Computed values

formula, space group, case, functional, remark, result
ε-Bi2O3, Pccn, "Cl on O's site, site 8e at 0.13 0.06 0.83", r²SCAN with HSE06 band edges, -, emission width at 300 K (hole capture at charge 0) 0.52 eV
Mg₄P₆N₁₂S, "I4̄3m, #217", S interstitial, r²SCAN with HSE06 band edges, -, emission width at 300 K (hole capture at charge -1) 0.73 eV
ZnP₂S₆, "C2/c, #15", "S-site N, Wyckoff site 8f, x = 0.15, y = 0.44, z = 0.58", r²SCAN with HSE06 band edges, further charges may be stable, emission width at 300 K (electron capture at charge 0) 0.46 eV
KCu2NbSe4, Ama2, W on Nb's site, r²SCAN+rVV10 with HSE06 band edges, -, emission width at 300 K (hole capture at charge 0) 0.24 eV